tetragonal CsBiTe4 (space group P4/nbm) was studied in HSE06 hybrid DFT, where its calculated direct gap E_g^dir equals 0.66 eV.

orthorhombic CuHg2S2I (space group Cmc2_1) was studied in r2SCAN+rVV10, where its calculated direct gap E_g^dir equals 0.09 eV.

YAgS2 (space group I41/amd) was studied in HSE06 hybrid DFT, where its calculated direct gap E_g^dir equals 3.36 eV, its mass density equals 4.88 g cm⁻³ and its formation energy ΔE_cp relative to the most competing phases equals 24 meV per atom.

orthorhombic ZnSnN2 (space group Pmc2_1) was studied in HSE06 hybrid DFT, where its calculated direct gap E_g^dir equals 1.32 eV.

stannite-type Cu2HgSiTe4 was studied in HSE06 hybrid DFT, where its calculated direct gap E_g^dir equals 0.87 eV and its mass density equals 6.37 g cm⁻³. When it is measured, the density is 6.5416 g/cm³ (tetragonal, calculated from X-ray cell).

tetragonal TcAlSi (space group P4/nmm) was studied in HSE06 hybrid DFT, where its calculated direct gap E_g^dir equals 1.65 eV.

monoclinic MoO3·H2O (space group P2_1) was studied in r2SCAN meta-GGA, where its calculated direct gap E_g^dir equals 2.30 eV.

Within HSE06 hybrid DFT, monoclinic TlVO3 (space group Cm) is found to have a calculated direct gap E_g^dir of 2.80 eV.